Calculated properties

Hg$_{3}$S$_{4}$Zn in P$\bar{4}$3m | GGA-PBEsol | mixing energy relative to HgS and ZnS in the F$\bar{4}$3m structure 12.94 meV atom⁻¹